Computed values

| Formula | Space group | Functional | Remark | Average phonon-limited current spin polarization [%] | Maximum spin polarization of the phonon-limited current over all directions [%] | Absolute value of the average spin polarisation of the phonon-limited current [%] | ρel-ph (T = 300 K, lowest-resistivity direction) [micro-ohm cm] |
|---|---|---|---|---|---|---|---|
| Ni8Pt | I4/mmm | DFT-PBEsol | - | 79 | 80 | 79 | 2.51 |
| FeCo2Ni3Pt3 | Imm2 | DFT-PBEsol | - | 87 | 92 | 87 | 3.71 |
| Ni5Ir | C2/m | DFT-PBEsol | - | 52 | 58 | 52 | 11.54 |
| MnCo3 | P4/mmm | DFT-PBEsol | - | 79 | 79 | 79 | 8.31 |
| vanadium dioxide(B) | - | DFT-PBEsol | - | 100 | 100 | 100 | 131.51 |
| MnPd6Tl | I4mm | DFT-PBEsol | - | 71 | 74 | 71 | 15.85 |
| Co2Pt | Pnma | DFT-PBEsol | - | 87 | 91 | 87 | 4.60 |
| MgCo2 | P6_3/mmc | DFT-PBEsol | - | 84 | 84 | 84 | 9.72 |
| Gd2Fe3Ni7 | P2/m | DFT-PBEsol | - | -79 | 83 | 79 | 15.25 |
| Co2Ni | Pnma | DFT-PBEsol | - | 93 | 95 | 93 | 2.10 |
| tetragonal triiron boride | I-4 | DFT-PBEsol | relaxed again into space group I-42m | 27 | 40 | 27 | 57.93 |